DFT-r2SCAN run on In4GaAsSb4 (space group Imm2), +2.4% biaxial strain in the (001) plane finished: lowest zone-center optical phonon frequency (negative if imaginary) = 37.51 cm^-1
DFT-PBEsol run on Mg₄ZnCdO₆ (space group C2/m) finished: enthalpy of formation = -2.2 eV atom⁻¹
DFT-PBEsol run on SrInO6I (space group P312), on the lattice of RaInO6I finished: lowest zone-center optical phonon frequency (negative if imaginary) = 67.12 cm^-1, ⟨ε_∞⟩ = 3.361, static refractive index n(0) averaged over directions = 1.833
DFT-PBEsol run on ordered Sn₀.₅Ge₀.₅C₃ (space group P3m1) finished: mean atomic volume = 10 Å^3/atom